Computed values

r2SCAN+U run on MnFe2GaO6 (space group #2) finished: bulk elastic modulus = 208 GPa
r2SCAN+rVV10 run on Hg3Sc2S6 (space group #148) finished: volume per atom = 25.7 Å^3/atom
the study of a defect (r2SCAN, against HSE06's band edges) run on CuMgGa2Si3BN8 (space group #7), Fe atom occupying a Ga lattice site (FeGa) finished: formation energy of the defect with the Fermi level at mid-gap, under growth conditions that favour it = 0.09 eV
DFT (r2SCAN) run on Ga3BO6 (space group #62) finished: total magnetic moment per atom = 0.00 μ_B/atom
r2SCAN+rVV10 run on GaSnI3 (space group #148) finished: bulk elastic modulus = 16 GPa
DFT (r2SCAN) run on TiTaS (space group #25) finished: calculated band-gap energy = 0.00 eV
r2SCAN+rVV10 run on CsLaSi2Te2O12 (space group #147) finished: calculated band-gap energy = 4.29 eV
DFT (r2SCAN) run on ZrW3Zn (001) (space group #129) finished: workfunction = 3.94 eV
r2SCAN+rVV10 run on Sb4Se3 (space group R-3m) finished: ΔE_f = -0.18 eV/atom
derived from HSE06, and from the study of doping limits (r2SCAN, against HSE06's band edges) run on Zn4PSeSCl (space group I-4) finished: energy difference between the n-type and p-type doping limits = 0.53 eV
DFT (r2SCAN) run on Ti12O23(O2) (space group #8) finished: calculated band-gap energy = 2.65 eV
DFT (r2SCAN) run on ScTaRu2 (space group #225) finished: total magnetic moment per atom = 0.00 μ_B/atom
HSEsol run on Cd7Zn24AlPTe31 (space group R3m) finished: total magnetic moment per atom = 0.00 μ_B/atom
hybrid DFT (HSE06) run on CuZnAl2GeSi2BN8 (space group #3) finished: calculated band-gap energy = 3.65 eV
r2SCAN+rVV10 run on HfZrO4 (space group #115) finished: ΔE_f = -3.80 eV/atom
DFT (r2SCAN) run on MgSi2O5 (space group #15) finished: calculated direct band gap = 5.19 eV